Simulation summary

r2SCAN+rVV10 predicts that a surface In atom (bonded to 5 O; 3.8 Å below the adsorbate-free surface's top heavy atom) beside the adsorbed product of the step O-H* + O-AlCl2* → (O)2AlCl* + HCl (earlier: AlCl3 monomer binds at O-H and loses Cl as HCl) on InGaZnO4 (amorphous, 6.9 surface OH per nm²) (adsorbed at a surface density of 0.86 × 10¹⁴ per cm²) (remark: one small patch, and a learned potential made the glass; the surface is metastable, as it has a lower form; the product may have lower forms) has a smallest bonded In–O distance of 2.08 Å and a maximum bond distance r_max(In–O) of 2.28 Å.

r2SCAN+rVV10 gives a surface In atom (bonded to 5 O, and to Br of the adsorbate; 0.9 Å below the adsorbate-free surface's top heavy atom; one of 2 alike) beside reacted HBr (split into Br (on In) and H (on O)) on bare (111) surface of cubic bixbyite In2O3 (adsorbed at a surface density of 0.56 × 10¹⁴ per cm²) (remark: other products may be lower) a smallest bonded In–O distance of 2.13 Å, a maximum bond distance r_max(In–O) of 2.29 Å and a r(In_surf–Br_ads) of 2.81 Å.